According to DFT-PBEsol, the cesium lithium indium fluoride Cs₂LiInF₆ in P3̄m1 (applied [112̄0]–[0001] shear of +1.5%) has a computed smallest direct gap of 5.618 eV.
According to DFT (r2SCAN), intermetallic Ta₅Pd in Cmmm (remark: without LO-TO splitting) has a highest zone-center phonon frequency of 182 cm⁻¹.